Calculated properties

According to PBEsol, KBiSe₂ [R3m] (under 4.5 GPa pressure) has a lowest optical phonon at the zone centre (negative if imaginary) of 83.23 cm⁻¹, a mean electronic relative permittivity of 9.437 and a long-wavelength refractive index (mean over directions) of 3.072.
According to DD-r²SCANH, BaSrHf₂O₆ [R3] (under 10 GPa pressure) has a theoretical smallest direct gap of 7.487 eV.
At the PBEsol level, Sr₂IrZn [R3m] shows a bulk modulus of 26 GPa.
According to r2SCAN, MgIn₂ZrN₄ [I4̄2m] has a volume of 14.9 Å³/atom.
According to r2SCAN, FePb [P6/mmm] has a lowest optical phonon at the zone centre (negative if imaginary) of 56.34 cm⁻¹.
At the GAM level, Sr₂OsGa [R3m] shows an energy of formation of 0.30 eV/atom.
At the PET-OMAD-S (machine-learned potential) level, Sc₂O₂Se [P3̄m1] shows a shear modulus (Hill average) of 72.03 GPa, a Young's modulus (Hill average) of 183.2 GPa, an elastic constant C11 of 219.7 GPa, an elastic constant C12 of 93.96 GPa, an elastic constant C13 of 88.07 GPa and an elastic constant C33 of 224.0 GPa.
According to HSE06, MgS [P4₂/mnm] has a theoretical smallest direct gap of 4.449 eV.
At the r2SCAN level, Pd₆Au₂Zn₃Cd [I4mm] shows a lowest optical phonon at the zone centre (negative if imaginary) of 69.63 cm⁻¹.
At the BEEF-vdW level, La₂CuAu [Amm2] (constrained to the La₂PtAu lattice) shows a density of states within about 0.2 eV of the Fermi level of 1.029 states/eV per atom and a mean Fermi velocity of 2.818 10⁵ m/s.
According to r2SCAN, Ag₃Si [Pmm2] has a volume of 16.8 Å³/atom.
According to mBJ, SrCuH₃ [Cmc2₁] has a mean electron mass of 0.67 m_e.